Calculated properties

Calculations on the reaction RuCp2* → Ru(cyclo[CCHCHCHCH])(Cp)* + H* on Ru/Si-terminated CsCl-type RuSi(110) with harmonic transition-state theory on r2SCAN+rVV10//rev-vdW-DF2 (remark: the same calculation in rev-vdW-DF2 missed its lab check on barriers; the barrier may be too low, as DFT didn't follow the whole path) yield a log₁₀ of the forward rate constant k_f (s⁻¹) at 200 °C of 9.4, a log₁₀ of the forward rate constant k_f (s⁻¹) at 300 °C of 9.9, a log₁₀ of the forward rate constant k_f (s⁻¹) at 400 °C of 10.2, a log10 k_b (s⁻¹ per site, unit coverages) at 300 °C of 0.6 and a log10 of the reaction probability per gas-surface collision at 300 °C of -0.4.

Calculations on the reaction Al(CH3)3* + IrF6* → Al(CH3)3F* + IrF5* on Al/Ir-terminated IrAl(110) with harmonic transition-state theory on RPBE//rev-vdW-DF2 (remark: a bond is so stretched that an adsorbate may be little more than its pieces; the surface itself rearranges; the barrier may be far too high, as the path may not begin at the reactant's lowest pose; only an estimate, as no saddle converged) yield a common logarithm of the rate constant of the forward reaction in s⁻¹ per site, at 200 °C and unit coverages of 3.2, a common logarithm of the rate constant of the forward reaction in s⁻¹ per site, at 300 °C and unit coverages of 4.6 and a common logarithm of the rate constant of the forward reaction in s⁻¹ per site, at 400 °C and unit coverages of 5.6.

Calculations on the dissociation of adsorbed HN(CH3)2 into adsorbed N(CH3)2 and adsorbed H on the Si-terminated (021) surface of C49-TiSi2 (indexed with a < c < b) with harmonic transition-state theory on rev-vdW-DF2 (remark: this method missed its lab check on barriers) yield a log₁₀ of the forward rate constant k_f (s⁻¹) at 200 °C of 4.8, a log₁₀ of the forward rate constant k_f (s⁻¹) at 300 °C of 6.2, a log₁₀ of the forward rate constant k_f (s⁻¹) at 400 °C of 7.1, a log10 k_b (s⁻¹ per site, unit coverages) at 300 °C of 1.4 and a log10 of the reaction probability per gas-surface collision at 300 °C of -1.6.

Calculations on ligand dissociation over Al-terminated Al3Ti(110) (*Ti(N(CH3)2) → *Ti + *N(CH3)2) with harmonic transition-state theory on optB88-vdW//rev-vdW-DF2 (remark: the same calculation in rev-vdW-DF2 missed its lab check on barriers; the program warned about an electronic state) yield a log₁₀ of the forward rate constant k_f (s⁻¹) at 200 °C of 3.6, a log₁₀ of the forward rate constant k_f (s⁻¹) at 300 °C of 5.2, a log₁₀ of the forward rate constant k_f (s⁻¹) at 400 °C of 6.3 and a log10 k_b (s⁻¹ per site, unit coverages) at 300 °C of 9.1.